{"compound": "a-InGaZnO4 obtained at a quenching rate of 3 K ps⁻¹", "system": "O atom (bonded to 1 In and 2 Ga; 2.60 Å from the defect) at interstitial H (charge -1; as a hydroxyl; nearest metals Ga at 2.4 Å, In at 2.6 Å, Ga at 2.7 Å, Ga at 2.9 Å and Zn at 3.1 Å)", "method": "HSE06 on r2SCAN geometries", "remark": "such values missed their lab check; a learned potential made the glass; metals trap two of the electrons, and in HSE06 such forms are almost never as stable as charge +1", "¹⁷O quadrupolar coupling constant C_Q [MHz]": 4.55}
{"compound": "a-InGaZnO (In:Ga:Zn = 4:2:3)", "system": "O atom (bonded to 3 In and 1 Zn; 3.33 Å from the defect) at interstitial H (charge -1; as a hydroxyl; nearest metals Ga at 2.4 Å, Zn at 2.6 Å, Zn at 2.8 Å, In at 2.9 Å and Ga at 3.0 Å)", "method": "LAK on r2SCAN geometries", "remark": "such values missed their lab check; a learned potential made the glass; metals trap two of the electrons, and in HSE06 such forms are almost never as stable as charge +1", "¹⁷O quadrupolar coupling constant C_Q [MHz]": -1.89}